crystal; space group; theory; result
MnTlTeO6; P312; DFT (r2SCAN); average spin moment ms per Mn site including the moments it induces 2.32 μ_B
NiLaB3O7; Cmme; r²SCAN+U; average spin moment ms per Ni site including the moments it induces 2 μ_B
Co2PbRbCl8; R-3; DFT (r2SCAN); average spin moment ms per Co site including the moments it induces 3.49 μ_B
PtNiZnO4; Imma; r²SCAN+U; average spin moment ms per Ni site including the moments it induces 2 μ_B